DFT results

Formula; Symmetry; Theory; Result
C7H6BrCl; Pna2_1; r2SCAN+rVV10; "m_h* along a 0.95 mₑ; effective mass of holes in the c direction 1.3 mₑ"
Sr5As3O12Cl apatite; -; DFT-r2SCAN; "effective hole mass parallel to the ab plane 6.2 mₑ; effective mass of holes in the c direction 6.8 mₑ"
PuNiK2O6; I4/mmm; r2SCAN+U; effective hole mass parallel to the ab plane 1.2 mₑ
IrBiS; Pca2_1; DFT-r2SCAN; "hole effective mass along the b axis 0.48 mₑ; m_h* along a 0.56 mₑ; effective mass of holes in the c direction 0.86 mₑ"